Calculated properties

SevenNet-0 (machine-learned potential) predicts that a Liᵢ⁰ center in tetragonal GaInCdSe₄ [I4̄] (35-atom cell, from the pure elements) has a defect formation enthalpy ΔH_f of -1.98 eV.

WC gives Co4Pt2TiNiAl8 [Imm2] an electronic density of states near the Fermi level (within about 0.4 eV) of 0.542 states/eV per atom.

PBEsol gives a Si_Al center in zinc aluminate spinel (25% Si) a unit cell dimension a of 8.167 Å, an avg. dopant–NN distance (6 neighbors) of 1.821 Å and a volume change per atom of 1.861 %.

PBE+D3(BJ) gives a two-dimensional crystal of beta-indium monoselenide [P6₃/mmc] (1 layer) an average nearest-neighbor distance of 2.663 Å, a thickness excluding van der Waals radii of 5.390 Å and a unit cell dimension a of 4.027 Å.